DFT results

hexagonal AgAl (space group P6₃/m) / HSE06 hybrid DFT (remark: doubtful: it includes the strain energy of another functional's geometry) / E_f: 0.00 eV atom⁻¹
tetragonal Ba₃CaMg₂ (space group P4/mmm) / r2SCAN meta-GGA / E_f: -0.03 eV atom⁻¹
tetragonal YRu₂Ge₂ (space group I4/mmm) / r2SCAN meta-GGA / E_f: -0.71 eV atom⁻¹
cubic BeCu₃S₄ (space group P-43m) / DFT (PBEsol) / E_f: -0.43 eV atom⁻¹
tetragonal Y₆Cu₄AgAu (space group I4/mmm) / vdW-DF2 / E_f: -0.46 eV atom⁻¹
hexagonal Ti₃Cu₄Si₂ (space group P-62m) / DFT (PBEsol) / E_f: -0.47 eV atom⁻¹
tetragonal RbSrCl₃ (space group P4/mbm) / TPSS / E_f: -2.34 eV atom⁻¹
monoclinic Sr₂IrCdIn (space group Cm) / HSE06 hybrid DFT / E_f: -0.33 eV atom⁻¹
orthorhombic VMo₄Sn (space group Cmmm) / DFT (PBEsol) / E_f: 0.07 eV atom⁻¹
Ir2Al8Ge (space group C2/m) / SevenNet-l3i5 (machine-learned potential) / E_f: -0.51 eV atom⁻¹
NbSeTe (space group R3m), sheet, 1 layer / r²SCAN+D3(BJ) / E_f: -0.64 eV atom⁻¹
rhombohedral Pd₃PtSe₈ (space group R-3) / r2SCAN meta-GGA / E_f: -0.27 eV atom⁻¹
orthorhombic Pt₄NiCo₅ (space group Cmmm) / r2SCAN meta-GGA / E_f: -0.13 eV atom⁻¹
hexagonal Sc₂CS (space group P6₃/mmc) / DFT (PBEsol) / E_f: -1.41 eV atom⁻¹
Cu2ZnGa2Se5 (space group Cm) / DFT-LDA / E_f: -0.49 eV atom⁻¹
rhombohedral Y₃Sc₂ (space group R-3m) / rMS-RPBEl (remark: doubtful: it includes the strain energy of another functional's geometry) / E_f: 0.08 eV atom⁻¹